r²SCAN gives TiNb2Mo3Ga2 [C2] a net magnetic moment μ of 0.00 μB/atom.